DFT results

| Compound | Symmetry | Case | Method | Calculated Eg [eV] | experiment |
|---|---|---|---|---|---|
| YAlSi | No. 63 | - | PBE | 0.0 | - |
| KMgH2(BH4) | Cm | - | HSE06 | 2.9 | - |
| K₂Na₅O₂I₃ | No. 139 | - | HSE06 | 3.4 | - |
| K₂PtF₄ | No. 123 | - | GW (G₀W₀@HSE06) | 5.9 | - |
| TeO2 | P21/c | - | r2SCAN+rVV10 | 2.6 | TeO2 (amorphous): optical gap 3.79 eV (UV optical absorption) |
| Pd2GaSn | P21 | - | r2SCAN | 0.0 | - |
| Ti₂O₃(SO₄) | No. 22 | - | HSE06 | 5.2 | - |
| Ca₃LaN₃ | No. 221 | - | r2SCAN | 0.0 | - |
| BaCoSiO₄ | No. 9 | - | PBEsol | 0.8 | - |
| Ba₃UN₄ | No. 42 | - | HSE06 | 1.8 | - |
| PtTeCl₂ | No. 12 | - | rev-vdW-DF2 | 1.4 | - |
| CeScPaO₆ | No. 63 | - | r2SCAN+U | 2.3 | - |
| Cd₂(CO₃)(SeO₃) | No. 11 | - | HSE06 | 4.7 | - |
| LiV₃O₆ | No. 148 | - | r2SCAN | 0.0 | - |
| Si₄BiAs₅ | No. 8 | - | HSE06 | 1.6 | - |
| Ce₂LuCo₆ | No. 164 | spin-unpolarized | PBE | 0.0 | - |